Simulation summary

interstitial H near the interface of Al2O3 on cation-terminated In0.5Ga0.5As(001), 4.4 Å into the amorphous Al2O3 from interface 1, the upper cation-terminated (001) face of In0.5Ga0.5As against Al2O3, bonded to 1 O at charge +1, bonded to 1 Al at charge -1 by TASK (remark: one site in one model; one charge is only metastable; the same calculation in HSE06 missed its lab check) → transition level above valence band of In0.5Ga0.5As (0/-1) -0.90 eV